1. VNb2TaSe8 (Cmmm): DFT (PBE) magnetic moment per atom 0.14 μB per atom
2. ordered Ba0.5Sr0.5TiO3 (P4/mmm), +1.5% biaxial strain in the (100) plane: DFT (PBE) effective mass of electrons 0.57 mₑ
3. ordered Hf0.25Zr0.25Ti0.5O2 (P2): DFT (r2SCAN) lattice parameter a 4.721 angstrom, b-axis lattice constant 5.636 angstrom, lattice constant c 5.094 angstrom, mass per unit volume 6.045 g/cc, mean nearest-neighbour distance 1.959 angstrom, ∠(a, c) of the conventional cell 90.34 deg
4. ordered Hg0.5Zn0.5S (P3m1), at 2 GPa: DFT (r2SCAN) effective mass of electrons 0.12 mₑ
5. Ba2SrPbHf4O12 (I4/mmm): DFT (PBE) mean atomic volume 14.5 Å3/atom
6. Li2AgAl3O6 (C2/m): PW91 calculated bandgap energy 2.41 eV
7. Al5InTe3Se3, sheet, +1% biaxial strain in its plane: HSE06@PBE calculated minimum direct band gap 2.394 eV
8. Eu2InGaO5 (Ima2): PBE+U mean atomic volume 15.1 Å3/atom